Computed values

(101) surface of α-cristobalite SiO2 at a coverage of 4.9 NH2 nm⁻², reaction N-H* + SiH(NMe2)3 → N-SiH(NMe2)2* + HNMe2 (first ligand exchange), calculated in a cell of 1.63 square nanometers by r2SCAN+rVV10 (remark: this method missed its lab check on barriers; the surface is metastable, as it has a lower form) -> activation barrier (from the adsorbed state) 1.51 eV, transition-state energy (relative to the separated reactants) 0.65 eV, reverse barrier (from the adsorbed products) 1.52 eV, overall barrier (largest rise from any state to a later one, desorption included) 1.51 eV
monoclinic HfO2 (No. 14), La atom occupying a Hf lattice site neighboring H at an interstitial site, most favourable atomic arrangement for each defect charge by DD-r2SCAN (remark: not checked against measurements) -> transition level above valence band (+1/0) 0.96 eV, pressure coefficient of the transition level's height above the valence band (+1/0) 6 meV/GPa, pressure coefficient of the transition level's depth below the conduction band (+1/0) 2 meV/GPa
zinc blende BeO with Zn on 50% of the cation sites, stress-free, one quasi-random Be24Zn24O48 cell by r2SCAN+rVV10 -> mean Bader charge of Be 1.76 e, mean Bader charge of Zn 1.27 e, mean Bader charge of O -1.52 e
AlMe2(OiPr) adsorbed on 4H-SiC(0001), with one H on each top Si atom, coverage 1.02 per nm², intact by r2SCAN+rVV10 -> deformation energy of the surface 0.01 eV, deformation energy of the adsorbate 0.05 eV, interaction energy of the deformed adsorbate and surface -0.53 eV, nonlocal dispersion term of the adsorption energy -0.39 eV
dimerized Ge(100) (2×1) fully covered by OH/H pairs, one per dimer, with the OH groups in line along one side of the row, surface Ge atom (bonded to O and 2 Ge, and to F of the adsorbate; 1.5 Å below the adsorbate-free surface's top heavy atom) beside reacted F2 (split into 2 × F (on Ge)), coverage 0.78 × 10¹⁴ cm⁻² by PBEsol ΔSCF on r2SCAN+rVV10 geometries (remark: a 3p hole stands in for the 3d one; other products may be lower) -> core-level Ge 3d5/2 binding energy (from the vacuum level of the adsorbate-free surface, calibrated to one measured line) 34.94 eV, core-level Ge 3d5/2 binding-energy shift (relative to the substrate's own line) 1.07 eV
α-Al2O3 (No. 167), C atom occupying an O lattice site neighboring a N atom occupying an O lattice site, most favourable atomic arrangement for each defect charge by DD-r2SCAN (remark: the supercell may bias an open shell's anisotropy; not checked against measurements) -> lowest principal value of the elastic dipole (positive if it expands the crystal) (charge 0) 0.1 eV, middle principal value of the elastic dipole (positive if it expands the crystal) (charge 0) 12.7 eV, highest principal value of the elastic dipole (positive if it expands the crystal) (charge 0) 21.4 eV
ZnInGaO4 (R3m), Cd on In's site by DD-RSH-CAM (remark: this charge state isn't settled) -> displacement of the Cd atom from the lattice site (charge +1) 0.11 Å
(111) face of bare rhodium, ordered monolayer of the thiol C11H22S (R-SH → RS* + ½ H2, R = undec-10-enyl), 5.36 molecules/nm², 1 per cell by r2SCAN+rVV10 on rev-vdW-DF2 geometries (remark: not checked against measurements) -> reaction energy per molecule (from the uncoated surface and the gas, negative if favourable) -2.79 eV, work function of the uncoated surface 5.25 eV